Computed values

CoPt2Cu in I4/mmm | DFT-PBEsol | E_f -0.07 eV/atom
MgCd2SSe2 in P3m1 | DFT-HSE06 (remark: doubtful: it includes the strain energy of another functional's geometry) | E_f -0.89 eV/atom
BaSrCd₂Hg₂ in Imm2, #44 | r2SCAN+rVV10 (remark: doubtful: it includes the strain energy of another functional's geometry) | E_f -0.40 eV/atom
Ni₂SnTe₂ in P6₃/mmc, #194, sheet, 1 layer | rev-vdW-DF2 | E_f -0.20 eV/atom
Al2W5 in R-3m | PET-OMat-S (machine-learned potential) | E_f 0.07 eV/atom
Hf₄S₅SeTe₂ in Pm, #6 | rev-vdW-DF2 | E_f -1.44 eV/atom
Be₃Zn₃Si₅GeAs₁₂ in P1, #1 | DFT-PBEsol | E_f -0.17 eV/atom
Ga4AlP3Sb2 in Cm | DFT (LDA) (remark: doubtful: it includes the strain energy of another functional's geometry) | E_f -0.30 eV/atom
MoPb3O8 in Immm | DFT-HSE06 (remark: doubtful: it includes the strain energy of another functional's geometry) | E_f -1.09 eV/atom
SbTaO₄ in Cmc2₁, #36 | DFT-PBEsol | E_f -2.28 eV/atom
HfAg₄Zn₅ in P4/mmm, #123 | PET-MAD-S 1.6 (machine-learned potential) | E_f -0.09 eV/atom
Ru₂OsP₁₂ in P1, #1 | DFT-r2SCAN | E_f -0.51 eV/atom
Ta3TiC2Sn2 in P3m1 | PET-OMat-S (machine-learned potential) | E_f -0.50 eV/atom
Pd₅Ge in C2/m, #12 | DFT-r2SCAN | E_f -0.32 eV/atom
CsLiZrF6 in P312 | DFT-PBEsol | E_f -3.43 eV/atom
MgZn2Al2 in I4/mmm | PET-MAD-S 1.6 (machine-learned potential) | E_f -0.04 eV/atom
Mg₂Sc₂Ag₃ in R3̄m, #166 | rev-vdW-DF2 (remark: doubtful: it includes the strain energy of another functional's geometry) | E_f -0.19 eV/atom
PbO₂ in Pnma, #62 | MS-B86bl (remark: doubtful: it includes the strain energy of another functional's geometry) | E_f -0.57 eV/atom; vs lab value: PbO2 (plattnerite, P42/mnm): formation enthalpy -277.4 kJ/mol, or -0.9584 eV/atom (298.15 K)
AgInSn in F4̄3m, #216 | WC | E_f 0.01 eV/atom
Na₃Sr₃AsPSb in P6̄, #174 | PBEsol+D3 (remark: doubtful: it includes the strain energy of another functional's geometry) | E_f -0.97 eV/atom
Hf2S3Te in Pm, sheet, 1 layer | r2SCAN+D3(BJ) | E_f -1.57 eV/atom
RhPt₄Al₅ in P4/m, #83 | r2SCAN-L (remark: doubtful: it includes the strain energy of another functional's geometry) | E_f -0.92 eV/atom
Ba₂SrPbO₅ in P4̄2m, #111 | DFT-r2SCAN | E_f -2.26 eV/atom
VAu in P2₁/m, #11 | PET-OMat-S (machine-learned potential) | E_f -0.01 eV/atom